Calculations on the Ni_Cu substitutional defect at the Σ5(210)[001] STGB in fcc Cu (30-site bicrystal (narrowest width 3.6 Å, GBs 12 Å apart) with one Ni per 0.14 nm² of GB, stretched normal to the GB plane at 0 K with the lateral cell vectors frozen, strain defined with respect to the clean GB cell's length) with DFT-r2SCAN (remark: the boundary hardly binds this guest, so it's unlikely to reach this coverage) yield a Cu–Cu separation of the most stretched neighbour pair at the critical strain (peak stress) of 3.26 Å, a radius of the largest void, to the nearest nucleus, at the highest stress of 2.3 Å and a largest lateral slip between neighbouring atoms at the highest stress of 0.1 Å.